DFT results

formula & system & method & remark & BE(O 1s) relative to E$_{vac}$ of the surface prior to adsorption (single-line experimental calibration) [eV] & O 1s BE shift from the substrate signal [eV] \\
\hline
clean monoclinic HfO$_{2}$(001) surface & surface O atom (bonded to 2 Hf, and to Ta of the adsorbate; 0.1 Å above the adsorbate-free surface's top heavy atom) beside reacted Ta(NMe2)5 (split into C8H24N4Ta (on Hf and O) and C2H6N (on Hf)), coverage = 0.95/nm2 & PBEsol ΔSCF on r2SCAN+rVV10 geometries & its lab check passed, but had no case like this; the surface is metastable, as it has a lower form; includes a rearrangement of the slab; other products may be lower & 536.16 & -0.03 \\